1. orthorhombic iridium monosilicide (Pnma), Zn dopant on an Ir site: RPBE on r2SCAN geometries (remark: not checked against measurements) solution energy (against bulk Zn and bulk Ir) 0.92 eV
2. tetragonal Ta₄N₅ (I4/m), Ti dopant on a Ta site: optB86b-vdW on r2SCAN geometries (remark: not checked against measurements) solution energy (against bulk Ti and bulk Ta) -1.34 eV
3. interstitial Cd in p-OSG (SiCOH), CH3/Si = 2/3, charge +2, Fermi level at mid-gap, mean over cells' lowest sites: HSE06 on r2SCAN geometries (remark: not checked against measurements; the glass is a bond-switching model) solution energy (against a free Cd atom) 2.44 eV
4. orthorhombic dinickel silicide (Pnma), He bound to the Si vacancy, He next to 10 Ni, including the vacancy's formation, He taken from He gas, removed Si referred to the pure element: r2SCAN+rVV10 on rescaled r2SCAN geometries (remark: not checked against measurements) solution energy (without zero-point energy) 4.28 eV, solution energy (with zero-point energy from r2SCAN) 4.36 eV
5. TaN (P-62m), interstitial Pt: PBEsol on r2SCAN geometries (remark: not checked against measurements; may not be converged with the cell's size; it pushes an atom of N off its site) solution energy (against bulk Pt) 7.65 eV
6. cubic tungsten mononitride (Pm-3m), Rh dopant on a N site, rich limits set by the pure elements or spontaneous vacancies, ignoring other compounds: optB86b-vdW on r2SCAN geometries (remark: not checked against measurements) solution energy (W-rich, Rh from bulk Rh) 2.72 eV, solution energy (N-rich, Rh from bulk Rh) 3.80 eV
7. Pd interstitial in a-Si₃N₄, charge +1, Fermi level at mid-gap, mean over cells' lowest sites: r2SCAN+rVV10 on r2SCAN geometries (remark: not checked against measurements; a learned potential made the glass; the guest binds to a flaw of the glass in some cells) solution energy (against bulk Pd) 2.00 eV, solution energy (against a free Pd atom) -2.44 eV
8. orthorhombic titanium disilicide (Fddd), interstitial Ar, most stable site, Ar takes a site of Si and pushes that atom out, Ar next to 5 Ti and 10 Si, host Si displaced off the lattice sites, Ar taken from Ar gas: r2SCAN (remark: not checked against measurements; the small cell strains the interstitial, raising its energy) solution energy (without zero-point energy) 8.43 eV, solution energy (with zero-point energy) 8.47 eV
9. MoSi2 (I4/mmm), interstitial Cl, most stable site, Cl next to 2 Mo and 6 Si, Cl taken from HCl with release of H2: r2SCAN (remark: not checked against measurements) solution energy (without zero-point energy) 9.22 eV, solution energy (with zero-point energy) 9.25 eV
10. hexagonal niobium disilicide (P6₂22), interstitial H, most stable site, H next to 2 Si and 2 Nb, H taken from H2 gas: PBEsol on rescaled r2SCAN geometries (remark: not checked against measurements) solution energy (without zero-point energy) 0.58 eV, solution energy (with zero-point energy from r2SCAN) 0.65 eV
11. Rh interstitial in a-Nb₂O₅, charge +3, Fermi level at mid-gap, mean over cells' lowest sites: PBEsol on r2SCAN geometries (remark: not checked against measurements; a learned potential made the glass) solution energy (against bulk Rh) -0.10 eV, solution energy (against a free Rh atom) -6.77 eV
12. GeSe (amorphous), one H2O molecule, at one cell's lowest site, centred 3.1 Å from the nearest atom of the undisturbed glass, closest contact O to Ge 3.01 Å: rev-vdW-DF2 on r2SCAN+rVV10 geometries (remark: not checked against measurements; a learned potential made the glass) solution energy (from the free gas, negative if bound) -0.60 eV
13. an extra Ti atom in amorphous Al2O3, charge 0, mean over cells' lowest sites: r2SCAN (remark: not checked against measurements; a learned potential made the glass; charge or spin leaves the guest in some cells) solution energy (against bulk Ti) 2.01 eV, solution energy (against a free Ti atom) -2.64 eV
14. Nb4N3 (I4/mmm), Ge on N's site, the lowest of the inequivalent sites: optB86b-vdW on r2SCAN geometries (remark: not checked against measurements) solution energy (against bulk Ge and N2) 5.96 eV
15. Ta2C (P-3m1), Y on Ta's site, rich limits set by the pure elements or spontaneous vacancies, ignoring other compounds: PBEsol on r2SCAN geometries (remark: not checked against measurements) solution energy (Ta-rich, Y from bulk Y) 2.07 eV, solution energy (C-rich, Y from bulk Y) 1.07 eV
16. cubic OsAl (Pm-3m), Re dopant on an Os site, rich limits set by the pure elements or spontaneous vacancies, ignoring other compounds: r2SCAN (remark: not checked against measurements) solution energy (Os-rich, Re from bulk Re) 0.78 eV, solution energy (Al-rich, Re from bulk Re) -0.11 eV